Formula, Space group, Case, Theory, Remark, Result
tetragonal Pb6CdSe7, I4/mmm, (110) in-plane biaxial strain of +0.5%, hybrid DFT (HSE06), -, unit-cell parameter a 4.351 Å; lattice parameter c 42.80 Å; mass per unit volume 7.822 g/cm^3; mean nearest-neighbor separation 2.921 Å; shortest center-to-vertex distance in the Cd coordination polyhedron 2.760 Å; maximum first-shell bond length around cadmium 3.086 Å
tetragonal CaLa2Cu, P4mm, -, DFT (PBEsol), -, B0 30 GPa
tetragonal KBiNb2O6, P4mm, -, TPSS, doubtful: it includes the strain energy of another functional's geometry, ΔHf -2.15 eV atom⁻¹
rhombohedral arsenic selenide, R-3m, (0001) in-plane biaxial strain of +1.2%, HSE06+D3, -, lattice strain Δd/d0 of the (0001) planes -1.082 %
rhombohedral K3Au3P2, R-3m, -, DFT (PBEsol), without LO-TO splitting, top zone-centre optical mode 345 cm⁻¹
NaLuTe2, R-3m, -, DFT (PBEsol), -, ε(0) 15.6
orthorhombic Hf2Nb2C3N, Pmmm, -, PET-OMAD-S (machine-learned potential), -, B0 255 GPa
rhombohedral LaScS2, R3m, -, DFT (r2SCAN), -, phonon resistivity ρph perpendicular to c at T = 300 K 26.00 μΩ-cm; phonon contribution to the c-axis resistivity at 300 K 59.87 μΩ-cm; e-ph coupling constant 0.164; mean free path of electrons at 300 K 11.91 nm